[r2SCAN meta-GGA] NaReN2 (R3m): volume per atom = 10.5 Å^3/atom
[r2SCAN meta-GGA] YBiI6 (R3): volume per atom = 46.1 Å^3/atom
[r²SCAN+rVV10] In2P2S6 (R3): volume per atom = 24.2 Å^3/atom
[r²SCAN+D4] NSF3 (P63mc): volume per atom = 16.5 Å^3/atom
[r2SCAN meta-GGA] ThCoBi (F-43m): volume per atom = 23.9 Å^3/atom
[r²SCAN+rVV10] LiLu2Al3C4 (Pm): volume per atom = 12.0 Å^3/atom
[r2SCAN meta-GGA] MoMnRh2 (I4/mmm): volume per atom = 14.1 Å^3/atom
[r²SCAN+rVV10] InSeCl (R3m): volume per atom = 26.6 Å^3/atom
[r2SCAN meta-GGA] Ba2MgMoN4 (P2_1): volume per atom = 18.2 Å^3/atom
[r2SCAN meta-GGA] In3Te2Se (C2/m): volume per atom = 33.6 Å^3/atom
[DFT (PBEsol)] Y3Cu4Ge4 (Immm): volume per atom = 17.0 Å^3/atom
[r2SCAN meta-GGA] VBO4 (I4_1/amd): volume per atom = 7.9 Å^3/atom
[r2SCAN meta-GGA] HfVGe (I4/mmm): volume per atom = 16.6 Å^3/atom
[r2SCAN meta-GGA] Ca4Ga3Al3O13 (P-43n): volume per atom = 15.3 Å^3/atom
[r2SCAN meta-GGA] NdOs2B2 (Fddd): volume per atom = 15.1 Å^3/atom
[DFT (PBEsol)] LiTi2Zn2Al (P4/mmm): volume per atom = 14.8 Å^3/atom
[DFT (PBEsol)] NaHfZrTe3 (R3m): volume per atom = 25.3 Å^3/atom
[r2SCAN meta-GGA] YNiSi2 (Cmcm): volume per atom = 16.1 Å^3/atom
[HSE06+D3] ZnH(BF4) (C2/c): volume per atom = 11.8 Å^3/atom
[r2SCAN meta-GGA] Ra2NiPdH6 (I4mm): volume per atom = 14.1 Å^3/atom
[r2SCAN meta-GGA] Nb5GaB2 (I4/mcm): volume per atom = 14.5 Å^3/atom
[r2SCAN meta-GGA] CsCu2Se2 (Pmm2): volume per atom = 33.3 Å^3/atom
[r²SCAN+rVV10] BeICl (C2/c): volume per atom = 29.1 Å^3/atom
[r2SCAN meta-GGA] hexagonal FeNiGe: volume per atom = 12.1 Å^3/atom